First-principles data

- triclinic F7O5V4 (#1): r²SCAN+U elastic constant (C11) 79.2 GPa, elastic constant (C12) 16.9 GPa, elastic constant (C13) -3.1 GPa, elastic constant (C22) 129 GPa, elastic constant (C23) 20.1 GPa, elastic constant (C33) 66.8 GPa
- monoclinic Cs3Nb2S11 (#14): r²SCAN+rVV10 elastic constant (C46) -1.6 GPa
- tetragonal La5Sr (#123): DFT (r2SCAN) elastic constant (C11) 46.4 GPa, elastic constant (C12) -2.9 GPa, elastic constant (C13) 13.4 GPa, elastic constant (C33) 38.1 GPa, elastic constant (C44) 16.5 GPa, elastic constant (C66) 8.6 GPa
- monoclinic HfSc2Zr6 (#12): DFT (r2SCAN) elastic constant (C46) 5.2 GPa